DFT results

Compound, System, Functional, Remark, Result
the gas-phase reaction MoOF4 + Si(OH)2(OSiH3)2 → Mo(OSi(OH)(OSiH3)2)(OH)F4, second reactant: a molecular model of a geminal silanol; surface modeled: silica, ωB97X-D3(BJ), -, r(H···O) in the product (cleaved bond) 3.45 Å; Mayer bond order of the broken H-O bond in the product 0.00; length of the newly formed Mo–O bond in the product 1.79 Å; Mayer bond order between the newly bonded Mo and O atoms in the product 1.16; length of the newly formed H–O bond in the product 0.97 Å; Mayer bond order between the newly bonded H and O atoms in the product 0.93
transition state of the gas-phase reaction MoOF4 + SiH3OH → Mo(OSiH3)(OH)F4, "singlet path; second reactant: a molecular model of a lone silanol, in its smallest model; surface modeled: silica", ωB97X-V, -, breaking H–O bond length 1.30 Å; Mayer bond order (MBO) of the H–O bond being broken 0.32; length of the developing molybdenum–oxygen bond 2.05 Å; Mo–O Mayer bond order (forming bond) 0.66; length of the developing hydrogen–oxygen bond 1.15 Å; H–O Mayer bond order (forming bond) 0.56
the product complex of the gas-phase protolysis Rh(acac)3 + HCl → Rh(acac)2Cl + Hacac, "singlet; Hacac: acetylacetone (enol), acac: acetylacetonate", ωB97X-D3(BJ), -, H-O bond distance (bond that forms during the reaction) 0.99 Å; H-O MBO (bond formed on reaction) 0.90
gas-phase reaction Ru(C2H5)Cp(CO) + Si(OH)(OSiH3)3 → RuH(OSi(OSiH3)3)(C2H5)Cp(CO), second reactant: a molecular model of a lone silanol; surface modeled: silica, ωB97X-D3(BJ), "a species has a lower, rearranged form", r(H···O) in the product (cleaved bond) 2.26 Å; Mayer bond order of the broken H-O bond in the product 0.00